Computed values

crystal; case; method; remark; result
tetragonal (P42/nmc) ZrO2 with Ge on 6.25% of the cation sites; clamped to the polar phase's (001) plane at -2% biaxial strain, in its own lowest orientation, one quasi-random Zr30Ge2O64 cell; PBEsol; the same calculation in r2SCAN+rVV10 missed its lab check; film energy relative to the polar orthorhombic phase (Pca2_1) film -22.6 meV per formula unit
rutile TiO2 supercell (8 formula units) with 2 Zr substituting for Ti; one quasi-random cell, stress-free, space group P1, the ideal rutile cell's axes a ≤ b, single domain at 0 K and fixed strain; r²SCAN+rVV10 with PBEsol's Born charges and ε∞; "this method missed its lab check; the cell is polar, so this may be a frozen ferroelectric's response; undoped rutile TiO2 comes out much too soft"; "lowest principal static dielectric constant 97.5; middle eigenvalue of the static dielectric tensor 104; largest principal static dielectric constant 151"
In2O3 in the amorphous phase; "O atom (of a hydroxyl; neighbours In at 2.18 Å (which has 5 O), In at 2.19 Å (5 O), In at 2.29 Å (7 O); H at 1.001 Å; 1.0 Å from the defect) at interstitial H (charge +1; as a hydroxyl; nearest metals In at 2.5 Å, In at 2.5 Å, In at 2.7 Å, In at 2.8 Å and In at 2.9 Å)"; r2SCAN; "such values missed their lab check; a learned potential made the glass"; "C_Q(¹⁷O) -4.76 MHz; EFG asymmetry parameter η 0.10"
the aqueous cleavage of the Si-O bond of Si(CH3)3-OSi(OH)3 (a cluster model of a silylated oxide or low-k film) by HF2⁻; 3 further explicit waters, etchant at 1 mol/L, associative path; PBE0-D3(BJ)/SMD//B3LYP-D4; this method missed its lab check; "Gibbs energy of activation at 25 °C taken as the largest increase from the reactants or any preceding minimum 91.0 kJ mol⁻¹; log10(k_Eyring/s⁻¹) per bond at 25 °C with 1 mol/L etchant -3.2"